{"formula": "Ru2GaB", "sg": "P21/m, no. 11", "case": "Si replacing Ga (Si_Ga), 1 of 8 replaced", "xc": "r2SCAN+SOC", "remark": "doubtful: it includes the strain energy of another functional's geometry", "substitution energy E_sub [eV]": -0.38}
{"formula": "ordered Hg0.5Zn0.5Se0.25Te0.75", "sg": "R3m, no. 160", "case": "Cl replacing Se (Cl_Se), 1 of 4 replaced", "xc": "r2SCAN+SOC", "remark": "doubtful: it includes the strain energy of another functional's geometry", "substitution energy E_sub [eV]": 0.37}